DFT results

AlN(0001) slab with three F adatoms per four first-layer Al atoms, surface Al atom (bonded to F and 3 N; 1.7 Å below the adsorbate-free surface's top heavy atom; one of 3 alike) beside intact adsorbed AlMe3, areal coverage of 1.00 per square nanometer by PBEsol ΔSCF on r2SCAN+rVV10 geometries (remark: its lab check passed, but had no case like this; the slab has an unscreened polarization field; the slab's own field lowers the top's lines by roughly 0.55 eV against the substrate's; a bond of the surface opens) => EB(Al 2p3/2) − EB(substrate Al 2p3/2) -0.31 eV
bare amorphous Al2O3, surface Al atom (bonded to 3 O, and to Cl of the adsorbate; 0.1 Å below the adsorbate-free surface's top heavy atom) beside reacted SiMe3Cl (split into C3H9Si (on O) and Cl (on Al)), coverage 0.90 per nm² by r2SCAN ΔSCF on r2SCAN+rVV10 geometries (remark: its lab check passed, but had no case like this; one small patch, and a learned potential made the glass; other products may be lower) => EB(Al 2p3/2) − EB(substrate Al 2p3/2) 0.02 eV, initial-state Al 2p3/2 chemical shift referenced to the substrate signal -0.11 eV, final-state term of ΔEB(Al 2p3/2) relative to the substrate peak 0.13 eV
NH/TiN(111) (1 ML, bulk-continuation N sites), Al atom (bonded to 2 C and Cl, and to N of the surface) of intact adsorbed AlMe2Cl, areal coverage of 1.08 per square nanometer by RPBE ΔSCF on r2SCAN+rVV10 geometries (remark: not checked against measurements; an idealized termination; a bond of the surface opens) => ΔBE(Al 2p3/2) vs. Al bonded to 2 C and Cl in AlMe2Cl(g) (adsorbate-free surface work function added) -4.96 eV
clean Cu(111), Al atom (bonded to 4 Cl) of intact adsorbed Al2Cl6, areal coverage of 1.14 per square nanometer by PBEsol ΔSCF on r2SCAN+rVV10 geometries (remark: not checked against measurements; partly dissociated, with a bond stretched by over 18%; at best metastable, as a reacted form is lower) => shift in Al 2p3/2 core ionisation energy (binding energy plus adsorbate-free surface work function) relative to aluminum attached to 4 Cl in Al₂Cl₆ gas -2.37 eV
bare β-Si3N4(0001), Al atom (bonded to 3 C, and to N of the surface) of intact adsorbed AlEt3, coverage 0.67 per nm² by r2SCAN ΔSCF on r2SCAN+rVV10 geometries (remark: not checked against measurements; the surface is metastable, as it has a lower form; at best metastable, as a reacted form is lower) => ΔBE(Al 2p3/2) relative to Al bound to 3 C in TEAl vapor 0.49 eV, initial-state part of the Al 2p3/2 shift (relative to Al bonded to 3 C in gaseous AlEt3) 1.87 eV, final-state (screening) part of the Al 2p3/2 shift (relative to Al bonded to 3 C in gaseous AlEt3) -1.38 eV
bare anatase TiO2(101), Al atom (bonded to 3 C, and to O of the surface) of intact adsorbed AlMe3, coverage 0.86 per nm² by PBEsol ΔSCF on r2SCAN+rVV10 geometries (remark: not checked against measurements) => binding-energy shift ΔEB of the Al 2p3/2 level relative to Al with 3 C neighbors in gaseous Me3Al -1.63 eV
hydroxylated m-ZrO₂(001) slab with 7.5 bridge-bonded OH per nm² of surface, Al atom (in C4H10Al; bonded to 2 C, and to 2 O of the surface) of the adsorbed product of the step O-H* + AlEt3 → O-AlEt2* + C2H6, areal coverage of 0.93 per square nanometer by PBEsol ΔSCF on r2SCAN+rVV10 geometries (remark: not checked against measurements; the product may have lower forms) => ΔBE(Al 2p3/2) relative to Al bound to 3 C in TEAl vapor -1.63 eV
zinc-blende ZnS(110) with one H₂S per outermost Zn, two thirds intact and one third as SH + H, Al atom (in C2H6Al; bonded to 2 C, and to 2 S of the surface) of the adsorbed product of the step S-H* + AlMe3 → S-AlMe2* + CH4, areal coverage of 0.82 per square nanometer by PBEsol ΔSCF on r2SCAN+rVV10 geometries (remark: not checked against measurements; the surface is metastable, as it has a lower form; the product may have lower forms) => binding-energy shift ΔEB of the Al 2p3/2 level relative to Al with 3 C neighbors in gaseous Me3Al -1.52 eV